Relaxed structures from a DFT study of Y on Ta's site at the 1/2⟨111⟩ 71° mixed dislocation in Ta (Im-3m)

They can include metastable forms and reference structures, such as a clean host or a free molecule. Learned potentials proposed many of the starting structures, and made any amorphous part.

The defect in the dipole's cell (Ta413Y), relaxed in PBEsol with the first 231 atoms held:
414
Lattice="30.8487 0 -0.4737 1.2608 27.9065 0.4453 0 0 8.5265" pbc="T T T"
Ta 14.874 15.332 0.028
Ta 7.152 10.682 0.148
Ta 10.999 13.112 0.087
Ta 7.092 15.407 0.147
Ta 19.155 22.257 0.098
Ta 10.897 8.396 0.165
Ta 3.28 12.8 0.208
Ta 23.549 24.294 0.231
Ta 4.018 3.467 0.433
Ta 8.194 5.916 0.442
Ta 27.9 21.998 0.473
Ta 8.321 1.388 0.553
Ta 12.544 3.618 0.685
Ta 25.194 19.517 0.75
Ta 13.573 13.009 0.996
Ta 13.613 17.757 0.997
Ta 17.624 19.985 0.979
Ta 9.647 20.142 1.04
Ta 5.534 22.376 1.026
Ta 13.698 22.417 1.038
Ta 1.227 24.447 0.955
Ta 9.606 24.735 1.019
Ta 5.402 26.893 0.951
Ta 6.077 8.172 1.098
Ta 9.707 10.812 1.052
Ta 5.829 12.969 1.112
Ta 9.69 15.467 1.05
Ta 5.74 17.719 1.105
Ta 21.946 22.139 1.067
Ta 17.883 24.565 1.094
Ta 13.751 26.983 1.077
Ta 1.963 15.114 1.179
Ta 1.703 19.909 1.154
Ta 26.382 24.253 1.28
Ta 2.677 1.157 1.415
Ta 6.875 3.611 1.431
Ta 30.835 22.162 1.491
Ta 11.108 1.388 1.567
Ta 11.217 5.923 1.664
Ta 31.465 17.425 1.678
Ta 27.564 19.526 1.82
Ta 8.526 8.387 1.937
Ta 16.213 17.662 1.913
Ta 20.225 19.872 1.871
Ta 4.061 24.584 1.924
Ta 8.203 26.988 1.936
Ta 12.26 10.707 1.957
Ta 8.401 13.1 2.016
Ta 12.291 15.434 1.957
Ta 8.356 17.796 2.011
Ta 4.319 20.026 2.043
Ta 12.322 20.127 1.968
Ta 16.417 22.349 1.992
Ta 8.263 22.433 1.974
Ta 12.353 24.729 1.994
Ta 4.626 10.489 2.079
Ta 4.515 15.278 2.082
Ta 24.877 21.99 2.094
Ta 20.705 24.43 2.068
Ta 16.543 26.885 2.065
Ta 5.258 5.752 2.266
Ta 29.218 24.302 2.327
Ta 5.515 1.293 2.397
Ta 9.711 3.66 2.478
Ta 13.907 1.295 2.568
Ta 22.75 19.713 2.738
Ta 30.013 19.743 2.659
Ta 2.568 26.757 2.815
Ta 10.998 13.112 2.929
Ta 14.874 15.332 2.871
Ta 10.988 17.809 2.925
Ta 14.983 20.069 2.899
Ta 2.786 22.284 2.927
Ta 19.155 22.257 2.94
Ta 10.982 22.448 2.926
Ta 6.848 24.683 2.892
Ta 10.978 27.022 2.926
Ta 10.897 8.396 3.007
Ta 7.152 10.682 2.99
Ta 7.092 15.407 2.989
Ta 3.157 17.596 3.046
Ta 6.974 20.103 2.959
Ta 15.106 24.668 2.965
Ta 3.28 12.8 3.051
Ta 23.549 24.294 3.073
Ta 4.018 3.467 3.275
Ta 8.194 5.916 3.284
Ta 27.9 21.998 3.315
Ta 8.321 1.388 3.396
Ta 12.544 3.618 3.527
Ta 25.193 19.517 3.592
Ta 13.573 13.009 3.838
Ta 13.613 17.757 3.839
Ta 17.624 19.985 3.821
Ta 1.227 24.447 3.798
Ta 5.402 26.893 3.793
Ta 6.078 8.172 3.94
Ta 9.707 10.812 3.894
Ta 9.69 15.466 3.893
Ta 5.74 17.719 3.947
Ta 9.647 20.142 3.882
Ta 21.946 22.139 3.909
Ta 5.534 22.376 3.869
Ta 13.698 22.417 3.88
Ta 17.883 24.565 3.937
Ta 9.606 24.735 3.861
Ta 13.751 26.983 3.919
Ta 5.829 12.969 3.954
Ta 1.963 15.114 4.021
Ta 1.703 19.909 3.996
Ta 26.382 24.253 4.122
Ta 2.677 1.157 4.257
Ta 6.875 3.611 4.273
Ta 30.835 22.162 4.333
Ta 11.108 1.388 4.409
Ta 11.216 5.923 4.506
Ta 31.465 17.425 4.52
Ta 27.564 19.526 4.662
Ta 20.225 19.872 4.714
Ta 8.527 8.387 4.779
Ta 12.26 10.707 4.799
Ta 12.291 15.434 4.799
Ta 16.213 17.662 4.755
Ta 12.322 20.127 4.81
Ta 16.417 22.349 4.834
Ta 8.263 22.433 4.816
Ta 4.061 24.584 4.767
Ta 12.353 24.729 4.836
Ta 8.203 26.988 4.778
Ta 4.626 10.489 4.921
Ta 8.401 13.1 4.858
Ta 4.515 15.278 4.924
Ta 8.356 17.796 4.853
Ta 4.319 20.026 4.885
Ta 24.877 21.99 4.937
Ta 20.705 24.43 4.911
Ta 16.543 26.885 4.907
Ta 5.258 5.752 5.108
Ta 5.515 1.293 5.239
Ta 29.218 24.302 5.169
Ta 9.711 3.66 5.32
Ta 13.907 1.295 5.41
Ta 30.013 19.743 5.501
Ta 22.75 19.713 5.581
Ta 14.874 15.332 5.713
Ta 14.984 20.069 5.741
Ta 6.848 24.683 5.734
Ta 2.568 26.757 5.657
Ta 10.897 8.396 5.849
Ta 7.152 10.682 5.833
Ta 10.999 13.113 5.771
Ta 7.092 15.407 5.831
Ta 10.988 17.809 5.767
Ta 6.974 20.103 5.801
Ta 2.786 22.284 5.769
Ta 19.155 22.257 5.782
Ta 10.982 22.448 5.768
Ta 15.106 24.668 5.807
Ta 10.978 27.022 5.768
Ta 3.28 12.8 5.893
Ta 3.157 17.596 5.889
Ta 23.549 24.295 5.915
Ta 4.018 3.467 6.117
Ta 8.194 5.916 6.127
Ta 8.321 1.388 6.238
Ta 27.899 21.998 6.158
Ta 12.544 3.618 6.369
Ta 25.194 19.517 6.434
Ta 1.227 24.447 6.64
Ta 5.402 26.893 6.635
Ta 9.707 10.812 6.736
Ta 13.573 13.009 6.68
Ta 9.69 15.467 6.735
Ta 13.613 17.757 6.681
Ta 17.624 19.985 6.663
Ta 9.647 20.142 6.724
Ta 5.534 22.376 6.711
Ta 13.698 22.417 6.722
Ta 9.606 24.735 6.703
Ta 6.077 8.172 6.782
Ta 5.829 12.969 6.796
Ta 5.74 17.719 6.789
Ta 1.703 19.909 6.838
Ta 21.946 22.139 6.751
Ta 17.883 24.565 6.779
Ta 13.751 26.983 6.761
Ta 1.963 15.114 6.864
Ta 26.382 24.253 6.964
Ta 2.677 1.157 7.099
Ta 6.875 3.611 7.115
Ta 30.835 22.162 7.175
Ta 11.108 1.388 7.251
Ta 11.217 5.923 7.347
Ta 31.465 17.425 7.362
Ta 27.564 19.526 7.504
Ta 8.527 8.387 7.621
Ta 12.26 10.707 7.641
Ta 12.291 15.434 7.642
Ta 16.213 17.662 7.598
Ta 20.225 19.872 7.555
Ta 4.061 24.584 7.609
Ta 8.203 26.988 7.62
Ta 8.401 13.1 7.7
Ta 8.356 17.796 7.695
Ta 4.319 20.026 7.727
Ta 12.322 20.127 7.653
Ta 16.417 22.349 7.676
Ta 8.263 22.433 7.659
Ta 12.353 24.729 7.678
Ta 16.543 26.885 7.75
Ta 4.626 10.49 7.763
Ta 4.515 15.278 7.767
Ta 24.877 21.99 7.778
Ta 20.705 24.43 7.752
Ta 5.258 5.752 7.95
Ta 29.218 24.303 8.01
Ta 5.515 1.293 8.081
Ta 9.712 3.66 8.162
Ta 13.907 1.295 8.252
Ta 30.014 19.743 8.343
Ta 22.751 19.713 8.422
Ta 2.568 26.757 8.5
Ta 10.988 17.809 8.61
Ta 6.974 20.103 8.643
Ta 14.983 20.069 8.584
Ta 2.786 22.284 8.612
Ta 10.982 22.448 8.611
Ta 6.848 24.683 8.577
Ta 15.106 24.668 8.65
Ta 10.978 27.022 8.611
Ta 3.157 17.596 8.731
Ta 22.344 0.926 -0.159
Ta 18.203 3.347 -0.176
Ta 30.355 10.199 -0.19
Ta 30.266 14.947 -0.199
Ta 26.494 3.17 -0.11
Ta 22.388 5.489 -0.122
Ta 30.563 5.536 -0.11
Ta 26.457 7.773 -0.126
Ta 18.459 7.929 -0.067
Ta 22.474 10.172 -0.074
Ta 26.406 12.458 -0.141
Ta 22.518 14.911 -0.078
Ta 30.695 1.019 -0.037
Ta 14.778 10.533 0.033
Ta 18.655 12.716 -0.023
Ta 3.543 8.005 0.234
Ta 19.36 26.748 0.205
Ta 27.774 26.522 0.361
Ta 16.728 1.159 0.71
Ta 25.114 0.888 0.828
Ta 20.98 3.236 0.797
Ta 25.119 5.457 0.826
Ta 16.934 5.654 0.815
Ta 29.128 7.811 0.802
Ta 25.109 10.118 0.828
Ta 29.004 12.509 0.765
Ta 25.094 14.807 0.825
Ta 28.942 17.233 0.765
Ta 29.252 3.229 0.861
Ta 21.099 7.845 0.859
Ta 17.308 10.377 0.934
Ta 21.213 12.593 0.893
Ta 17.429 15.202 0.942
Ta 21.309 17.382 0.884
Ta 13.337 8.198 1.018
Ta 2.09 10.32 1.183
Ta 22.185 26.614 1.189
Ta 2.462 5.63 1.304
Ta 30.58 26.618 1.359
Ta 19.548 1.024 1.693
Ta 15.384 3.481 1.688
Ta 23.773 7.788 1.712
Ta 27.747 10.124 1.745
Ta 27.694 14.818 1.738
Ta 27.895 0.92 1.818
Ta 23.738 3.171 1.763
Ta 27.843 5.474 1.782
Ta 19.663 5.557 1.767
Ta 19.87 10.26 1.845
Ta 23.802 12.495 1.801
Ta 23.832 17.209 1.797
Ta 15.86 8.041 1.883
Ta 16.116 12.864 1.907
Ta 19.971 15.054 1.852
Ta 0.732 12.638 2.145
Ta 0.929 7.89 2.188
Ta 24.985 26.52 2.189
Ta 1.189 3.329 2.304
Ta 30.265 14.947 2.643
Ta 22.34 0.919 2.68
Ta 26.504 3.152 2.726
Ta 18.199 3.34 2.663
Ta 22.381 5.471 2.709
Ta 30.571 5.535 2.73
Ta 14.143 5.772 2.69
Ta 26.473 7.773 2.707
Ta 30.362 10.199 2.65
Ta 26.416 12.473 2.693
Ta 26.387 17.105 2.704
Ta 30.697 1.017 2.805
Ta 18.441 7.93 2.769
Ta 22.468 10.179 2.754
Ta 18.652 12.721 2.819
Ta 22.517 14.915 2.762
Ta 18.779 17.54 2.822
Ta 14.778 10.532 2.874
Ta 19.361 26.748 3.047
Ta 3.542 8.005 3.076
Ta 27.774 26.523 3.203
Ta 16.726 1.157 3.553
Ta 20.977 3.233 3.637
Ta 25.172 5.374 3.635
Ta 29.132 7.81 3.642
Ta 25.149 10.196 3.64
Ta 29.011 12.51 3.611
Ta 28.942 17.234 3.607
Ta 25.112 0.879 3.675
Ta 29.258 3.224 3.706
Ta 16.928 5.65 3.661
Ta 21.006 7.835 3.668
Ta 21.213 12.593 3.733
Ta 25.094 14.812 3.669
Ta 21.309 17.384 3.726
Ta 17.304 10.382 3.781
Ta 17.429 15.202 3.784
Ta 13.338 8.199 3.859
Ta 2.091 10.32 4.025
Ta 22.184 26.612 4.031
Ta 2.464 5.63 4.146
Ta 30.58 26.618 4.201
Ta 19.545 1.019 4.531
Ta 15.382 3.48 4.531
Ta 23.739 3.17 4.605
Ta 27.852 5.467 4.624
Ta 19.654 5.551 4.608
Y 23.77 7.78 4.633
Ta 27.745 10.121 4.587
Ta 23.802 12.506 4.641
Ta 27.695 14.818 4.583
Ta 23.832 17.211 4.641
Ta 27.895 0.917 4.665
Ta 15.859 8.041 4.731
Ta 19.87 10.255 4.686
Ta 19.97 15.055 4.693
Ta 16.113 12.866 4.75
Ta 0.933 7.889 5.027
Ta 0.734 12.64 4.988
Ta 24.985 26.518 5.032
Ta 1.191 3.328 5.148
Ta 22.345 0.917 5.52
Ta 18.197 3.341 5.505
Ta 14.141 5.774 5.533
Ta 30.36 10.203 5.49
Ta 26.407 12.459 5.544
Ta 30.266 14.948 5.485
Ta 26.387 17.105 5.546
Ta 30.696 1.017 5.647
Ta 26.496 3.167 5.577
Ta 22.331 5.404 5.596
Ta 30.569 5.531 5.571
Ta 26.551 7.759 5.59
Ta 18.456 7.927 5.62
Ta 22.437 10.252 5.64
Ta 22.52 14.916 5.603
Ta 14.777 10.534 5.717
Ta 18.649 12.716 5.657
Ta 18.778 17.541 5.665
Ta 3.543 8.005 5.919
Ta 19.36 26.749 5.89
Ta 27.774 26.521 6.046
Ta 16.725 1.158 6.395
Ta 29.007 12.514 6.45
Ta 28.942 17.232 6.449
Ta 25.117 0.882 6.514
Ta 20.97 3.219 6.488
Ta 29.256 3.223 6.548
Ta 25.124 5.441 6.523
Ta 16.926 5.653 6.502
Ta 29.146 7.812 6.493
Ta 25.116 10.126 6.523
Ta 25.096 14.813 6.511
Ta 21.083 7.847 6.552
Ta 17.302 10.378 6.621
Ta 21.204 12.608 6.583
Ta 17.43 15.201 6.626
Ta 21.308 17.383 6.568
Ta 13.338 8.2 6.702
Ta 2.09 10.319 6.868
Ta 22.185 26.615 6.875
Ta 2.464 5.629 6.988
Ta 30.58 26.619 7.044
Ta 19.545 1.022 7.379
Ta 23.742 3.171 7.448
Ta 15.383 3.481 7.374
Ta 19.662 5.558 7.45
Ta 27.745 10.127 7.429
Ta 27.693 14.817 7.422
Ta 27.893 0.922 7.504
Ta 27.842 5.473 7.466
Ta 19.869 10.258 7.529
Ta 23.801 12.496 7.483
Ta 19.971 15.054 7.537
Ta 23.832 17.209 7.484
Ta 23.768 7.79 7.553
Ta 15.862 8.042 7.57
Ta 16.115 12.864 7.593
Ta 0.731 12.638 7.832
Ta 0.93 7.889 7.873
Ta 24.986 26.521 7.875
Ta 1.189 3.329 7.991
Ta 14.143 5.774 8.375
Ta 26.388 17.104 8.388
Ta 18.779 17.541 8.506

The defect in the perfect supercell (Ta215Y), relaxed in PBEsol with the first 36 atoms held:
216
Lattice="21.4369 0 -0.9474 12.0583 20.8855 0 0 0 8.5265" pbc="T T T"
Ta 8.039 9.283 0
Ta 12.058 11.603 0
Ta 24.117 13.924 0
Ta 20.097 16.244 0
Ta 10.719 9.283 0.947
Ta 6.699 11.603 0.947
Ta 18.757 13.924 0.947
Ta 22.777 16.244 0.947
Ta 9.379 6.962 1.895
Ta 9.379 11.603 1.895
Ta 21.437 13.924 1.895
Ta 21.437 18.565 1.895
Ta 8.039 9.283 2.842
Ta 12.058 11.603 2.842
Ta 24.117 13.924 2.842
Ta 20.097 16.244 2.842
Ta 10.719 9.283 3.79
Ta 6.699 11.603 3.79
Ta 18.757 13.924 3.79
Ta 22.777 16.244 3.79
Ta 9.379 6.962 4.737
Ta 9.379 11.603 4.737
Ta 21.437 13.924 4.737
Ta 21.437 18.565 4.737
Ta 8.039 9.283 5.684
Ta 12.058 11.603 5.684
Ta 24.117 13.924 5.684
Ta 20.097 16.244 5.684
Ta 10.719 9.283 6.632
Ta 6.699 11.603 6.632
Ta 18.757 13.924 6.632
Ta 22.777 16.244 6.632
Ta 9.379 6.962 7.579
Ta 9.379 11.603 7.579
Ta 21.437 13.924 7.579
Ta 21.437 18.565 7.579
Ta 8.043 -0.001 0
Ta 4.034 2.32 0.002
Ta 12.052 2.322 0.002
Y 20.097 2.32 0
Ta 8.042 4.643 0
Ta 16.06 4.651 0
Ta 4.03 6.966 0.001
Ta 12.053 6.966 0.001
Ta 20.097 6.98 0
Ta 16.075 9.29 -0.001
Ta 24.121 9.29 0.001
Ta 20.097 11.61 0
Ta 8.038 13.919 0.001
Ta 16.078 13.923 -0.001
Ta 12.056 16.234 0.002
Ta 28.132 16.238 0
Ta 16.088 18.56 0.001
Ta 24.112 18.561 0
Ta 28.118 20.877 0
Ta 10.715 -0.001 0.948
Ta 6.706 2.32 0.946
Ta 14.724 2.322 0.946
Ta 2.698 4.65 0.948
Ta 10.715 4.643 0.948
Ta 6.704 6.966 0.947
Ta 14.727 6.967 0.947
Ta 22.783 6.973 0.945
Ta 18.759 9.293 0.945
Ta 14.737 11.604 0.948
Ta 22.778 11.608 0.947
Ta 10.718 13.918 0.948
Ta 26.796 13.922 0.949
Ta 14.741 16.237 0.949
Ta 10.719 18.547 0.948
Ta 18.763 18.561 0.947
Ta 26.786 18.561 0.947
Ta 14.756 20.876 0.947
Ta 18.703 4.731 0.982
Ta 30.76 20.794 0.984
Ta 1.446 2.318 1.923
Ta 9.38 2.321 1.895
Ta 17.391 2.322 1.903
Ta 5.369 4.649 1.893
Ta 13.387 4.646 1.895
Ta 21.451 4.662 1.903
Ta 17.404 6.986 1.907
Ta 5.363 9.285 1.894
Ta 13.396 9.286 1.896
Ta 21.439 9.292 1.894
Ta 17.417 11.605 1.894
Ta 25.458 11.605 1.894
Ta 13.399 13.919 1.895
Ta 9.38 16.234 1.894
Ta 17.421 16.24 1.894
Ta 25.455 16.242 1.896
Ta 29.462 18.542 1.908
Ta 13.405 18.555 1.892
Ta 17.427 20.877 1.892
Ta 25.446 20.881 1.895
Ta 8.043 -0.001 2.843
Ta 12.055 2.321 2.841
Ta 8.042 4.642 2.843
Ta 16.066 4.648 2.843
Ta 4.028 6.968 2.841
Ta 12.055 6.965 2.844
Ta 20.098 6.974 2.842
Ta 16.075 9.287 2.844
Ta 24.119 9.285 2.841
Ta 20.098 11.607 2.843
Ta 8.038 13.92 2.843
Ta 16.078 13.923 2.841
Ta 12.059 16.234 2.842
Ta 28.134 16.24 2.845
Ta 16.086 18.558 2.841
Ta 24.113 18.563 2.844
Ta 12.071 20.863 2.849
Ta 28.124 20.88 2.843
Ta 4.049 2.32 2.852
Ta 20.096 2.32 2.921
Ta 10.716 -0.002 3.789
Ta 6.705 2.32 3.791
Ta 14.729 2.322 3.786
Ta 2.691 4.649 3.789
Ta 10.716 4.643 3.789
Ta 18.752 4.652 3.794
Ta 6.702 6.965 3.791
Ta 14.734 6.964 3.793
Ta 22.783 6.97 3.784
Ta 18.759 9.287 3.792
Ta 14.737 11.605 3.791
Ta 22.778 11.607 3.789
Ta 10.719 13.92 3.791
Ta 26.796 13.922 3.79
Ta 14.739 16.241 3.788
Ta 10.719 18.553 3.79
Ta 18.76 18.562 3.791
Ta 26.791 18.563 3.793
Ta 14.749 20.877 3.788
Ta 30.809 20.875 3.793
Ta 1.352 2.32 4.738
Ta 9.379 2.321 4.737
Ta 17.406 2.322 4.736
Ta 5.362 4.644 4.738
Ta 13.396 4.645 4.736
Ta 21.444 4.652 4.734
Ta 17.413 6.971 4.741
Ta 5.362 9.285 4.736
Ta 13.396 9.285 4.738
Ta 21.436 9.287 4.733
Ta 17.417 11.606 4.737
Ta 25.457 11.605 4.736
Ta 13.399 13.921 4.737
Ta 9.38 16.24 4.741
Ta 17.42 16.242 4.736
Ta 25.454 16.242 4.738
Ta 13.403 18.556 4.733
Ta 29.47 18.556 4.742
Ta 17.421 20.882 4.738
Ta 25.454 20.883 4.736
Ta 20.098 2.321 5.606
Ta 8.041 -0.002 5.685
Ta 4.029 2.32 5.687
Ta 12.052 2.321 5.683
Ta 8.041 4.643 5.684
Ta 16.068 4.65 5.686
Ta 4.025 6.964 5.681
Ta 12.056 6.965 5.684
Ta 20.097 6.974 5.684
Ta 16.076 9.286 5.686
Ta 24.119 9.287 5.681
Ta 20.097 11.607 5.683
Ta 8.038 13.92 5.685
Ta 16.079 13.922 5.683
Ta 12.057 16.24 5.682
Ta 28.134 16.242 5.686
Ta 16.082 18.563 5.681
Ta 24.114 18.563 5.684
Ta 12.064 20.875 5.68
Ta 28.124 20.878 5.685
Ta 10.715 -0.001 6.631
Ta 6.703 2.321 6.633
Ta 14.709 2.321 6.622
Ta 2.691 4.647 6.631
Ta 10.715 4.643 6.631
Ta 18.745 4.664 6.625
Ta 6.703 6.964 6.63
Ta 14.73 6.969 6.633
Ta 22.791 6.986 6.619
Ta 18.757 9.293 6.632
Ta 14.737 11.604 6.632
Ta 22.778 11.607 6.631
Ta 10.718 13.921 6.631
Ta 26.795 13.922 6.633
Ta 14.74 16.241 6.63
Ta 10.718 18.553 6.632
Ta 18.761 18.562 6.63
Ta 26.788 18.558 6.632
Ta 14.75 20.88 6.63
Ta 30.802 20.865 6.624
Ta 21.493 4.733 7.542
Ta 1.366 2.32 7.57
Ta 9.378 2.321 7.579
Ta 17.311 2.322 7.551
Ta 5.369 4.646 7.579
Ta 13.389 4.651 7.582
Ta 17.411 6.972 7.582
Ta 5.361 9.285 7.578
Ta 13.395 9.287 7.58
Ta 21.436 9.293 7.58
Ta 17.417 11.608 7.579
Ta 25.457 11.605 7.578
Ta 13.399 13.922 7.579
Ta 9.376 16.235 7.58
Ta 17.42 16.241 7.578
Ta 25.453 16.242 7.58
Ta 13.412 18.541 7.567
Ta 29.47 18.555 7.582
Ta 17.429 20.881 7.579
Ta 25.446 20.878 7.581
Ta 12.113 20.796 8.493
